r2SCAN+rVV10 gives the reaction O-AlBr2* + H2O → O-AlBr(OH)* + HBr (co-reactant's ligand exchange; following O-H* + AlBr3 → O-AlBr2* + HBr; the grafted Al is bonded to one O and one OH of the surface) on α-cristobalite SiO2(101) with 4.9 single silanols per nm² (1.63 nm² cell) (remark: the saddle covers only part of the step; charges from the smooth valence density) a Bader charge of the reacting Al atom at the transition state of 2.45 e, a Bader charge of the reacting Br atom at the transition state of -0.70 e, a Bader charge of the reacting O atom at the transition state of -1.39 e and a Bader charge of the reacting H atom at the transition state of 0.65 e.